Calculated properties

amorphous In-Ga-Zn oxide (In:Ga:Zn = 2:1:1), O atom (bonded to 2 In and 1 Zn at 1.90 to 2.05 Å), defect-free, quenched sample 2 | DFT-r2SCAN (remark: such values missed their lab check; a learned potential made the glass) | C_Q(¹⁷O): 4.19 MHz | asymmetry parameter of the nuclear quadrupole interaction: 0.49
ZrO2 (Pca2₁), single-domain (101) epitaxial film at 0% in-plane biaxial strain, 1 ∥ long axis, 3 ∥ polarization defined relative to the fluorite phase | r²SCAN+rVV10 | e33^clamped-ion: 0.66 C/m2 | internal-strain contribution to the piezoelectric constant e33: -2.33 C/m2 | unrelaxed-ion elastic constant C33: 423 GPa
monoclinic (P21/c) HfO2 with Ti on 6.25% of the cation sites, clamped to the polar phase's (001) plane at -2% biaxial strain, in its own lowest orientation, one quasi-random Hf30Ti2O64 cell | DFT (LDA) (remark: not checked against measurements) | energy relative to the polar orthorhombic Pca2_1 film: -45.6 meV per formula unit
the reaction RuO4(g) + 4 HCOOH(g) → Ru(s) + 4 CO2(g) + 4 H2O(g) | optB88-vdW//rev-vdW-DF2 (remark: this method missed its lab check, putting depositions too far uphill) | electronic energy of reaction: -6.23 eV | reaction free energy at 200 °C with each gas at 1 bar: -8.12 eV | reaction free energy at 300 °C with each gas at 1 bar: -8.50 eV | reaction free energy at 400 °C with each gas at 1 bar: -8.89 eV
tetragonal (P42/nmc) HfO2 with uncompensated vacancies on 3.12% of the O sites, clamped to the polar phase's (111) plane at +2% biaxial strain, in its own lowest orientation, Hf32O62 cell | r²SCAN+rVV10 (remark: this method missed its lab check; the tetragonal cell is distorted, and is tetragonal only on average) | ⟨ε^S⟩, static relative permittivity: 36.1 | static permittivity normal to the film at fixed strain, with its fourfold axis at about 55° to the film's normal: 30.3 | lowest principal clamped static permittivity ε^S: 18.7 | intermediate principal value of the clamped static dielectric tensor: 38.2 | greatest principal value of the static relative permittivity tensor at zero strain change: 51.5
Si3N4 on the polar planes of Al0.25Ga0.75N, N atom (bonded to 1 N at 1.61 Å and 3 Si at 1.74 to 1.99 Å; 1.6 Å from the defect's centre; 4.7 Å into the amorphous Si3N4 from the interface at the metal face (0001) of Al0.25Ga0.75N) at an N dangling bond (backed by two Si) (charge +1; 3.5 Å into the amorphous Si3N4 from the interface at the metal face (0001) of Al0.25Ga0.75N) in a stack | DFT-HSE06 (remark: one small model of the interface) | IAO atomic charge of nitrogen in the electronic ground state: -0.65 e
polar orthorhombic Pca2₁ HfO2 with Al on an Hf site paired with a vacant O site at the 180° domain wall on (010), with the tetragonal pattern reversed and the polar layers in register, which is locally Pbca, charge +1, defect at (0, 0, 0) and (0.25, -0.25, -0.25) of the non-polar parent's cell, 3-fold O site, one defect per 53 Å² of wall, wall moving with oxygen staying in its cation tetrahedron | HSE06 on r²SCAN+rVV10 geometries (remark: not checked against measurements; uncorrected for its images' field, which can attract the wall) | easier-direction activation barrier for a domain-wall step across the defect: 0.802 eV | activation energy for the domain wall to step through the defect (harder direction): 1.023 eV | overall activation energy for the domain wall to cross the defect, easier direction: 1.934 eV | E_a for domain-wall motion past the defect (overall, hard direction): 2.280 eV
gas-phase dissociation SiH(OMe)3⁺ → SiH(OMe)2 + OCH3⁺ (rearranged) | ωB97M-V//ωB97X-D3(BJ) (remark: not checked against measurements) | D(0 K): 2.64 eV
amorphous SiO2 with 4.1 OH per nm², reaction MoF6 → MoF5* + F* at a full inhibitor layer of bis(dimethylamino)dimethylsilane (bound by SiMe2(NMe2)2 + H* → SiC4H12N* + C2H7N; 2.1 per nm²), less one molecule per cell,, 1.45 nm² cell | r²SCAN+rVV10 (remark: not checked against measurements; one patch of a glass that a learned potential made; the reference layer relaxed to a lower form; the slab has a lower form) | apparent barrier (transition state vs. separated reactants): 1.14 eV
InAl7N8 (Cm, no. 8), Fe incorporated on the Al sublattice, atomically ordered alloy, substitution at the 2a Wyckoff site, 4 neighbouring N atoms, average site–N distance 1.91 Å | r²SCAN with HSE06 band edges (remark: less sure for a partly filled d or f shell; the host's gap may be too narrow; this method missed its lab check) | donor level (+/0) above E_v: 0.84 eV | donor level (+/0) below E_c: 3.69 eV | acceptor level (0/−) above E_v: 3.34 eV | acceptor level (0/−) below E_c: 1.19 eV
amorphous In-Ga-Zn oxide (In:Ga:Zn = 1:3:6), Zn atom (bonded to 4 O; to 5 O without the defect; 2.11 Å from the defect) at an O vacancy holding two H (charge +2; as one H on metal and a hydroxyl; the missing O was bonded to 1 Ga and 3 Zn; nearest metals Ga at 1.8 Å, Zn at 2.1 Å, Zn at 2.3 Å, Zn at 2.8 Å and Zn at 3.3 Å) | DFT-r2SCAN (remark: such values missed their lab check; a learned potential made the glass; the structure isn't a minimum in HSE06) | ⁶⁷Zn NMR quadrupolar coupling parameter C_Q: 26.8 MHz | asymmetry parameter of the nuclear quadrupole interaction: 0.75
surface dissociation step CO(ad) → C(ad) + O(ad) on IrAl(110), Al/Ir termination | optB88-vdW//rev-vdW-DF2 (remark: the same calculation in rev-vdW-DF2 missed its lab check) | forward activation barrier from the adsorbed reactant: 2.82 eV | saddle-point energy with respect to the gaseous reactant: 0.71 eV
MoO2F2 + Si2H6 → MoH(O)2F + SiH3SiH2F (gas-phase ligand exchange) | transition-state theory with Eckart tunneling on PBE0-D3(BJ)//ωB97X-D3(BJ) (remark: not checked against measurements) | log₁₀ of the second-order rate constant (cm³ molecule⁻¹ s⁻¹) in the infinite-pressure limit at 100 °C: -23.8 | log₁₀ of the second-order rate constant (cm³ molecule⁻¹ s⁻¹) in the infinite-pressure limit at 200 °C: -21.8 | log₁₀ of the second-order rate constant (cm³ molecule⁻¹ s⁻¹) in the infinite-pressure limit at 300 °C: -20.4 | log₁₀ of the second-order rate constant (cm³ molecule⁻¹ s⁻¹) in the infinite-pressure limit at 400 °C: -19.5
pristine RuAl(110), surface Ru atom (bonded to 6 Al and 4 Ru, and to Zn of the adsorbate; level with the adsorbate-free surface's top heavy atom; one of 2 alike) beside reacted ZnEt2 (split into C2H5Zn (on Ru) and C2H5 (on Ru)), adsorbed at an areal density of 1.00/nm² | PBEsol ΔSCF on r²SCAN+rVV10 geometries (remark: its lab check passed, but had no case like this; its calibration, in a metal, may not carry over; other products may be lower) | Ru 3d5/2 XPS peak position on a Fermi-referenced binding-energy scale calibrated with one measured line: 278.56 eV
single Cu adatom on Cu(100) at an Cl coverage of 0.25 ML | DFT-PBEsol (remark: the same calculation in r2SCAN+rVV10 missed its lab check on metal adatoms; the added element's arrangement is assumed) | adatom adsorption energy, E_ads = E(slab+atom) − E(slab) − E(atom): -3.282 eV
β-Si3N4(0001) surface terminated with 6.0 Si-H and 6.0 NH groups per nm², reaction N-H* + HfCl4 → N-HfCl3* + HCl, surface cell area 1.50 nm², p = 10 Pa | transition-state theory on optB88-vdW//r²SCAN+rVV10 (remark: r2SCAN+rVV10 missed its lab check on sticking probabilities; a lower path may exist; with estimated vibrations) | log10 of net reaction events per site per second at 150 °C, disregarding competing reactions: -19.5 | log10 of net reaction events per site per second at 250 °C, disregarding competing reactions: -16.0 | log10 of net reaction events per site per second at 350 °C, disregarding competing reactions: -13.6 | log10 of net reaction events per site per second at 450 °C, disregarding competing reactions: -11.8